Si: silicon with 2 B, 1 F and 1 H added, and 1 Si removed, in charge state −1, structure ea887b was studied in PBEsol, where its energy from the start equals -0.01 eV.